Simulation summary

Zr2Ni2Cu [Immm] by DFT (r2SCAN) → electron occupation of the 4d subshell per zirconium atom 3.2, E_F-referenced center of mass of the occupied Zr 4d partial DOS -2.27 eV, electron occupation of the 3d subshell per nickel atom 8.8, E_F-referenced center of mass of the occupied Ni 3d partial DOS -2.41 eV, electron occupation of the 3d subshell per copper atom 9.7, E_F-referenced center of mass of the occupied Cu 3d partial DOS -3.27 eV
InCrAsO6 [P42nm] by r2SCAN+U → electron occupation of the 5s subshell per indium atom 0.5, occupied In 5s band centre relative to the VBM -5.74 eV, electron occupation of the 5p subshell per indium atom 0.7, occupied In 5p band centre relative to the VBM -4.21 eV, electron occupation of the 3d subshell per chromium atom 3.9, occupied Cr 3d band centre relative to the VBM -3.08 eV